DFT results

HSE06 gives tetragonal Ba2 N1 P1 Sr1 in P4/mmm a theoretical minimum direct energy gap of 0.440 eV and a hole conductivity effective mass (directional harmonic mean) of 0.376 m_e.

PBEsol gives rhombohedral I2 K1 Tl1 in R3m (uniaxial strain ε = +4.5% along [11-20]) a static dielectric constant of 10.

PBEsol gives tetragonal SiS2 in I-42d (-1.6% biaxial strain in the (001) plane) an energy difference ΔE with respect to the unstrained lattice of 0.870 meV atom⁻¹ and an average in-plane stress (tensile positive) of -0.345 GPa.

r2SCAN+D3(BJ) predicts that trigonal Pt2 Se7 Te1 Zr2 in P3m1 (uniaxial strain ε = +0.5% along [1-100]) has a lowest optical phonon frequency at Γ (imaginary shown as negative) of 19.18 cm⁻¹.